Calculated properties

According to DD-RSH-CAM, interstitial Si in C (Fd-3m) has a distance from the Si atom to its nearest neighbour, C (charge +2) of 1.71 Å, a distance from the Si atom to its nearest neighbour, C (charge +1) of 1.70 Å, a distance from the Si atom to its nearest neighbour, C (charge 0) of 1.70 Å, a distance from the Si atom to its nearest neighbour, C (charge -1) of 1.64 Å and a distance from the Si atom to its nearest neighbour, C (charge -2) of 1.59 Å.